DD-r2SCAN gives the La–H complex (La_Zr–Hᵢ) in monoclinic O₂Zr (P2₁/c, #14) (in its lowest form at each charge) (remark: not checked against measurements) an Ω_rel at q = 0 of 17.1 Å³, a formation energy sensitivity to equibiaxial tensile strain in the (001) plane for the defect with charge 0, ∂E_form/∂ε of -284 meV/% and a strain coefficient of the formation energy for uniaxial stress along [100], tension positive, charge state q = 0 of -114 meV/%.

HSE06 gives La on Hf's site next to Ti on Hf's site in HfSiO4 (I41/amd) (in its lowest form at each charge) (remark: not checked against measurements) a defect relaxation volume in charge state -1 at EF = E_VBM of 11.4 Å³, a relaxation volume in charge state -1 with the Fermi level at the conduction band minimum of 7.5 Å³, a biaxial strain coefficient of the formation energy ((001) plane, tensile strain positive) in charge state -1, Fermi energy at the valence-band maximum of -197 meV/%, a minimum ∂E_form/∂ε over orientations, uniaxial tension along [100] with lateral relaxation, charge state -1, Fermi level at Ev of -94 meV/% and a maximum strain derivative of the defect formation energy over orientations, uniaxial tension along [100], charge state -1, Fermi level at the VBM of -93 meV/%.

HSE06 gives Cd on Ga's site in beta-Ga2O3 (C2/m) (in its lowest form at each charge) (remark: not checked against measurements) a defect relaxation volume in charge state -1 at EF = E_VBM of 11.7 Å³, a relaxation volume in charge state -1 with the Fermi level at the conduction band minimum of 4.3 Å³, a biaxial strain coefficient of the formation energy ((001) plane, tensile strain positive) in charge state -1, Fermi energy at the valence-band maximum of -207 meV/% and a strain sensitivity of the charged-state formation energy at the VBM, q = -1, uniaxial tensile stress along [100], signed per unit tensile strain of -44 meV/%.

r²SCAN predicts that a Pt interstitial defect (Ptᵢ) in periclase (MgO) (in the lowest form on its migration path) (remark: not checked against measurements) has an Ω_rel at q = 0 of 36.4 Å³.

r²SCAN predicts that an Ar interstitial defect (Arᵢ) in Ni₂Si (Pnma, #62) (most stable site, Ar takes a site of Si and pushes that atom out, Ar next to 9 Ni and 1 Si, host Si/Ni displaced off the lattice sites) (remark: rough, from a coarse k-mesh) has a relaxation volume of 30.9 Å³.

r²SCAN predicts that C on As's site next to Sn on In's site in CuAu-I ordered InGaAs2 (P-4m2) (an ordered alloy, in its lowest form at each charge) (remark: not checked against measurements) has an Ω_rel at q = 0 of -29.0 Å³, a formation energy sensitivity to equibiaxial tensile strain in the (001) plane for the defect with charge 0, ∂E_form/∂ε of 108 meV/%, a min. dE_f/dε over orientations (uniaxial stress ∥ [100], tetragonal cell, tensile ε > 0, q = 0) of 44 meV/% and a strain coefficient of the formation energy (tension positive) for uniaxial loading along [100] of the tetragonal cell with free lateral relaxation, most positive over orientations, charge 0 of 62 meV/%.

DD-r2SCAN predicts that interstitial As in Si2N2O (Cmc21) (in the lowest form on its migration path) (remark: a rival form or path lies close; not checked against measurements) has a defect relaxation volume in charge state +1 at EF = E_VBM of 7.4 Å³ and a relaxation volume in charge state +1 with the Fermi level at the conduction band minimum of 17.6 Å³.

r²SCAN predicts that migration of the F interstitial in CMo₂ (Pbcn, #60) (at the highest saddle for diffusion in three dimensions, F next to 4 Mo and 3 C) (remark: rough, from a coarse k-mesh) has a relaxation volume of 12.1 Å³.

r²SCAN predicts that a N interstitial defect (Nᵢ) in B1 CTa (in the lowest form on its migration path) (remark: not checked against measurements) has a relaxation volume of 10.7 Å³.

r²SCAN gives Ga on Si's site next to P on Si's site in α-quartz SiO2 (P3221) (in its lowest form at each charge) (remark: not checked against measurements) an Ω_rel at q = 0 of 1.3 Å³, a formation energy sensitivity to equibiaxial tensile strain in the (001) plane for the defect with charge 0, ∂E_form/∂ε of -8 meV/%, a strain derivative of the defect formation energy for uniaxial stress along [100] (tensile strain positive), charge state 0, minimum over defect orientations of -27 meV/% and a maximum ∂E_form/∂ε over orientations, uniaxial tension along [100] with lateral relaxation, charge state 0 of 25 meV/%.

r²SCAN gives the V_Ru–P complex in Al₃Ru₂ (I4/mmm, #139) (P next to 4 Ru and 5 Al, one Al atom moved from its own site to a site of Ru) (remark: rough, from a coarse k-mesh) a relaxation volume of 1.6 Å³.

HSE06 predicts that the F–F complex (FO–FO) in α-quartz GeO₂ (in its lowest form at each charge) (remark: the pair may not be bound; energies and stresses disagree on it; not checked against measurements) has a defect relaxation volume in charge state -2 at EF = E_VBM of 0.9 Å³ and a relaxation volume in charge state -2 with the Fermi level at the conduction band minimum of -17.0 Å³.